Computed values

compound & symmetry & functional & bulk modulus K [GPa] \\
\hline
SnLi$_{2}$GeSe$_{3}$S & Cm, monoclinic & SevenNet-l3i5 (machine-learned potential) & 21 \\